Calculated properties

SnFe7 (Im-3m), transition: Curie by r²SCAN linear response, Monte Carlo => Curie temperature by linear response 1614 K
Pt2TiO6 (P21212) by r²SCAN+U => shear modulus 102 GPa, Young's modulus 267 GPa